Compound & Symmetry & Theory & Result \\
\hline
LuBiMoO6 & Pca21 & r2SCAN & largest longitudinal piezoelectric stress coefficient 2.06 C/m²; largest longitudinal piezoelectric strain coefficient 15.9 pC/N; largest longitudinal piezoelectric voltage coefficient 68.5 mV m/N; largest piezoelectric shear coefficient 30.8 pC/N; hydrostatic piezoelectric coefficient 16.3 pC/N; largest coupling of a longitudinal thickness vibration 12.7 % \\
Na$_{7}$(HPO$_{4}$)$_{2}$(PO$_{4}$) & Pmn2$_{1}$, #31 & PBEsol & largest longitudinal piezoelectric stress coefficient 1.08 C/m²; largest longitudinal piezoelectric strain coefficient 19.2 pC/N; largest longitudinal piezoelectric voltage coefficient 255.8 mV m/N; largest piezoelectric shear coefficient 26.4 pC/N; hydrostatic piezoelectric coefficient 5.3 pC/N; largest coupling of a longitudinal thickness vibration 22.9 % \\
K$_{5}$Ti$_{3}$O$_{6}$F$_{5}$ & P2$_{1}$, #4 & r2SCAN+rVV10 & largest longitudinal piezoelectric stress coefficient 3.26 C/m²; largest longitudinal piezoelectric strain coefficient 102.1 pC/N; largest longitudinal piezoelectric voltage coefficient 186.8 mV m/N; largest piezoelectric shear coefficient 251.5 pC/N; hydrostatic piezoelectric coefficient 14.6 pC/N; largest coupling of a longitudinal thickness vibration 39.7 % \\
barium hexagallate & P6$_{3}$mc, #186 & r2SCAN & largest longitudinal piezoelectric stress coefficient 0.97 C/m²; largest longitudinal piezoelectric strain coefficient 4.2 pC/N; largest longitudinal piezoelectric voltage coefficient 29.6 mV m/N; largest piezoelectric shear coefficient 3.9 pC/N; hydrostatic piezoelectric coefficient 2.8 pC/N; largest coupling of a longitudinal thickness vibration 2.5 % \\
Na3SBr & R3c & PBEsol & largest longitudinal piezoelectric stress coefficient 0.15 C/m²; largest longitudinal piezoelectric strain coefficient 12.8 pC/N; largest longitudinal piezoelectric voltage coefficient 155.7 mV m/N; largest piezoelectric shear coefficient 12.9 pC/N; hydrostatic piezoelectric coefficient 3.9 pC/N; largest coupling of a longitudinal thickness vibration 1.3 % \\
Sr$_{3}$CdZn$_{5}$O$_{9}$ & Cc, #9 & r2SCAN & largest longitudinal piezoelectric stress coefficient 1.46 C/m²; largest longitudinal piezoelectric strain coefficient 23.4 pC/N; largest longitudinal piezoelectric voltage coefficient 150.8 mV m/N; largest piezoelectric shear coefficient 33.4 pC/N; hydrostatic piezoelectric coefficient 2.5 pC/N; largest coupling of a longitudinal thickness vibration 12.6 % \\
lithium calcium silicate & I$\bar{4}$2m, #121 & PBEsol & largest longitudinal piezoelectric stress coefficient 0.94 C/m²; largest longitudinal piezoelectric strain coefficient 8.5 pC/N; largest longitudinal piezoelectric voltage coefficient 83.9 mV m/N; largest piezoelectric shear coefficient 30.4 pC/N; hydrostatic piezoelectric coefficient 0.0 pC/N; largest coupling of a longitudinal thickness vibration 5.3 % \\
LaBi$_{2}$SbO$_{6}$ & Cmc2$_{1}$, #36 & PBEsol & largest longitudinal piezoelectric stress coefficient 0.63 C/m²; largest longitudinal piezoelectric strain coefficient 10.0 pC/N; largest longitudinal piezoelectric voltage coefficient 24.8 mV m/N; largest piezoelectric shear coefficient 24.7 pC/N; hydrostatic piezoelectric coefficient 2.8 pC/N; largest coupling of a longitudinal thickness vibration 0.7 % \\
Sr2CaICl5 & Pca21 & r2SCAN+rVV10 & largest longitudinal piezoelectric stress coefficient 1.02 C/m²; least principal strain coefficient in a field along the polar axis -3.6 pC/N; largest transverse coefficient e31,f of a clamped film 0.42 C/m² \\
KTa4O9F3 & P213 & PBEsol & largest longitudinal piezoelectric stress coefficient 0.01 C/m²; largest longitudinal piezoelectric strain coefficient 0.1 pC/N; largest longitudinal piezoelectric voltage coefficient 0.6 mV m/N; largest piezoelectric shear coefficient 0.2 pC/N; hydrostatic piezoelectric coefficient 0.0 pC/N; largest coupling of a longitudinal thickness vibration 0.0 % \\
RbZn$_{2}$Cl$_{5}$ & P31m, #157 & r2SCAN & largest longitudinal piezoelectric stress coefficient 0.34 C/m²; largest longitudinal piezoelectric strain coefficient 23.0 pC/N; largest longitudinal piezoelectric voltage coefficient 389.2 mV m/N; largest piezoelectric shear coefficient 18.3 pC/N; hydrostatic piezoelectric coefficient 21.2 pC/N; largest coupling of a longitudinal thickness vibration 12.8 % \\
gallium orthoarsenate & I$\bar{4}$, #82 & r2SCAN & largest longitudinal piezoelectric stress coefficient 0.24 C/m²; largest longitudinal piezoelectric strain coefficient 7.2 pC/N; largest longitudinal piezoelectric voltage coefficient 155.4 mV m/N; largest piezoelectric shear coefficient 26.8 pC/N; hydrostatic piezoelectric coefficient 0.0 pC/N; largest coupling of a longitudinal thickness vibration 2.5 % \\
Na$_{2}$PdF$_{6}$ & P321, #150 & r2SCAN & largest longitudinal piezoelectric stress coefficient 0.05 C/m²; largest longitudinal piezoelectric strain coefficient 1.8 pC/N; largest longitudinal piezoelectric voltage coefficient 44.0 mV m/N; largest piezoelectric shear coefficient 3.7 pC/N; hydrostatic piezoelectric coefficient 0.0 pC/N; largest coupling of a longitudinal thickness vibration 0.1 % \\